LaScGe2O7 (C2), neutral vacancy on the oxygen sublattice (site 2 of 4), 33-atom cell, μi = μi(pure element)
functional: r²SCAN
E_form: 3.92 eV

Sc3SnCN (P-3m1), neutral antisite scandium on the tin sublattice, 36-atom cell, μi = μi(pure element)
functional: PET-MAD-S 1.6 (machine-learned potential)
E_form: 1.32 eV

TiAuZnGa (Pmmm), neutral antisite gallium on the gold sublattice, 32-atom cell, μi = μi(pure element)
functional: r²SCAN
E_form: -0.32 eV

La3Pt2NiZn3 (P-62m), neutral Pt-on-Zn antisite, 27-atom cell, from the pure elements
functional: HSE06
remark: doubtful: it includes the strain energy of another functional's geometry
E_form: -1.04 eV

Y6SiAs2Se3 (C2/m), neutral antisite selenium on the arsenic sublattice, 36-atom cell, μi = μi(pure element)
functional: PET-OMAD-S (machine-learned potential)
E_form: -0.55 eV

Si4C (C2), neutral Si vacancy (site 2 of 5), 40-atom cell, Si-rich
functional: PET-OMat-S (machine-learned potential)
E_form: 2.72 eV

GaAlBP3 (P3m1), neutral Al-on-B antisite, 54-atom cell, from the pure elements
functional: r²SCAN
E_form: -2.03 eV

Na2ZrF6 (sodium hexafluorozirconate(IV)) (P-31m), neutral zirconium self-interstitial, 27-atom cell, μi = μi(pure element)
functional: LDA
remark: doubtful: it includes the strain energy of another functional's geometry
E_form: 3.40 eV

TiMoNi2Al4 (Pmm2), neutral vacancy on the aluminum sublattice (next to 6 Al, 2 Mo, 2 Ni and 2 Ti), 32-atom cell, μi = μi(pure element)
functional: BLYP
remark: doubtful: it includes the strain energy of another functional's geometry
E_form: 1.05 eV

Cd2Zn3S3Se2 (Cm), neutral vacancy on the sulfur sublattice (next to 4 Zn), 30-atom cell, μi = μi(pure element)
functional: HSE06
remark: doubtful: it includes the strain energy of another functional's geometry
E_form: 3.68 eV

USeTe (Pnma), neutral vacancy on the uranium sublattice, 24-atom cell, μi = μi(pure element)
functional: HSE06
remark: doubtful: it includes the strain energy of another functional's geometry
E_form: 6.38 eV

Mg3ZnO4 (P-43m), neutral Zn vacancy, 32-atom cell, from the pure elements
functional: r²SCAN
E_form: 6.77 eV

Mg2PtPd3 (Cmmm), neutral antisite platinum on the magnesium sublattice, 36-atom cell, μi = μi(pure element)
functional: r2SCAN+D3(BJ)-ATM
remark: doubtful: it includes the strain energy of another functional's geometry
E_form: 1.24 eV

MgGa2SnN4 (Pm), neutral antisite magnesium on the tin sublattice, 32-atom cell, μi = μi(pure element)
functional: PBEsol
E_form: 1.39 eV

La2CoNiN (P4/mmm), neutral vacancy on the nickel sublattice, 30-atom cell, μi = μi(pure element)
functional: r²SCAN
E_form: -0.02 eV

Ba2RuAlO6 (R-3m), neutral vacancy on the aluminum sublattice (site 1 of 2), 40-atom cell, μi = μi(pure element)
functional: MACE-MPA-0 (machine-learned potential)
remark: not the ground state
E_form: 7.36 eV

Hf4InN3 (P63/mmc), neutral antisite indium on the hafnium sublattice (6-fold site), 48-atom cell, μi = μi(pure element)
functional: HSE06
remark: doubtful: it includes the strain energy of another functional's geometry
E_form: 5.39 eV

AuNiSb (F-43m), neutral vacancy on the gold sublattice, 24-atom cell, μi = μi(pure element)
functional: r²SCAN
E_form: 0.57 eV

CdHgZn4S6 (P3m1), neutral vacancy on the sulfur sublattice (site 1 of 6), 36-atom cell, μi = μi(pure element)
functional: MACE-MPA-0+D3(BJ) (machine-learned potential)
E_form: 1.32 eV

Ba2MgAu3Zn4 (P-4m2), neutral barium self-interstitial, 30-atom cell, μi = μi(pure element)
functional: r²SCAN
remark: doubtful: it includes the strain energy of another functional's geometry
E_form: 2.81 eV

AmOCl (americium(III) oxychloride) (P4/nmm), neutral copper at an interstitial site, 24-atom cell, μi = μi(pure element)
functional: PBEsol
remark: doubtful
E_form: 1.77 eV

Hf12ZrAl3 (P4/mmm), neutral Zr-on-Al antisite (site 2 of 2), 32-atom cell, from the pure elements
functional: PBEsol
E_form: 1.64 eV

BaGaSbF (P4/nmm), neutral nitrogen at an interstitial site, 32-atom cell, μi = μi(pure element)
functional: PET-MAD-S 1.6 (machine-learned potential)
E_form: 0.50 eV

NaSrRhF6 (P312), neutral copper at an interstitial site, 27-atom cell, μi = μi(pure element)
functional: PBEsol
E_form: 2.48 eV